Task: estimate the DFT-PBEsol result for an Al$_\text{Cu}^{0}$ center (next to 3 Al, 6 Cu and 3 Ni) in NiCu$_{2}$Al$_{2}$ (R3m) (periodic cell with 35 atoms).
Answer: density of electronic states g(E) within roughly 0.4 eV on either side of the Fermi level 0.474 states/eV per atom